crystal & space group & theory & result & expt. \\
\hline
bismuth chloride & Cmcm & r2SCAN+rVV10 & formation energy from the elements -1.23 eV atom⁻¹ & BiCl3 (phase not stated): formation enthalpy -379.1 kJ/mol, or -0.9823 eV/atom (298 K) \\
SnICl & P4/nmm & r2SCAN+rVV10 & ρ_calc 5.33 g/cm3; E_hull (compound itself excluded from the hull) 53 meV atom⁻¹; cohesive energy per atom 2.91 eV atom⁻¹ & - \\